HgZnO2 (space group P3m1), S substituting for O (4-fold site), 1 in 18; MACE-MPA-0 (machine-learned potential); substitution energy E_sub: 0.78 eV